Simulation summary

At the r2SCAN+rVV10 level, ScN (100) on Zn3Mo2O9 (10-2) shows a W_sep of 1.09 J/m², a shortest distance across the interface of 2.00 Å and an interface dipole barrier of -1.84 eV.
At the RPBE level, YPm2Si2 [P4/mbm] (compare: mixture) (remark: 4f levels left out) shows a volume calculated with the RPBE functional of 25.79 Å³/atom and a formation energy computed using the RPBE functional of -0.691 eV per atom.
According to r2SCAN+rVV10, Al (110) on La4O4Se3 (100) (remark: this method failed a lab check: work of separation) has a W_sep of 0.876 J/m².
At the r2SCAN+rVV10 level, Ga2Te5 (100) on Si (111) shows a shortest distance across the interface of 2.55 Å.
According to r2SCAN+rVV10, Zr5Al3C (10-11) on YB2 (10-11), fit 4 has a W_sep of 2.83 J/m², a shortest distance across the interface of 2.20 Å and a work function of Zr5Al3C minus that of YB2 of 0.557 eV.
According to r2SCAN+rVV10 with HSE06 band edges, the Ta3N5 (023)/MgTi2O5 (023) heterojunction has a VBM of Ta3N5 relative to MgTi2O5 of 1.98 eV and a CBM of Ta3N5 relative to MgTi2O5 of -0.231 eV.
At the r2SCAN+rVV10 level, Na (110) on ScGe (010) shows a W_sep of 0.696 J/m², a shortest distance across the interface of 3.07 Å and a work function of Na minus that of ScGe of 0.201 eV.
According to r2SCAN+rVV10 with HSE06 band edges, CsICl2 (11-20) with a hexagonal C (0001) overlayer (remark: this method failed a lab check: a barrier's change between two metals on one substrate) has an n-type SBH of 1.34 eV and a p-type SBH of 1.87 eV.
According to r2SCAN, Al3Co2Fe3 [R3m] has a bulk modulus B of 165 GPa.
According to r2SCAN with hybrid band edges, amorphous Ho0.7Si0.3O1.65 on 4H-SiC (remark: a learned potential made the glass; 4f levels left out) has a VBM of 4H-SiC relative to Ho0.7Si0.3O1.65 of 2.19 eV.
According to r2SCAN+rVV10, Pmn21 Te2SO7(110) on R-3m KLuS2(10-14) has a W_sep of 0.735 J/m², a shortest distance across the interface of 2.16 Å and an interface dipole barrier of 0.855 eV.
At the r2SCAN+rVV10 with HSE06 band edges level, the Sb2Te2Se (0001)/PbSe (100) heterojunction, fit 2 shows a VBM of Sb2Te2Se relative to PbSe of -0.279 eV and a CBM of Sb2Te2Se relative to PbSe of -0.383 eV.
According to r2SCAN+rVV10, TiSb2 (112) on Ru (0001) has a W_sep of 3.16 J/m², a shortest distance across the interface of 2.60 Å and a work function of TiSb2 minus that of Ru of -0.632 eV.
At the r2SCAN+rVV10 level, a film of AgMg (110) on V-terminated V2AlC (0001) shows a W_sep of 3.09 J/m², an adhesion energy W_ad (capped at twice the metal's surface energy) of 2.18 J/m², a contact angle θ of 0 degrees and an interfacial distance of 2.37 Å.
According to r2SCAN+rVV10, Mo2N (001) on IrGe4 (10-11) has a W_sep of 2.91 J/m², a shortest distance across the interface of 2.55 Å and a work function of Mo2N minus that of IrGe4 of -1.18 eV.
According to r2SCAN+rVV10, R-3m RbNdSe2(10-14) on P4mm BaTiO3(100) has a W_sep of 0.774 J/m², a shortest distance across the interface of 2.40 Å and an interface dipole barrier of -0.258 eV.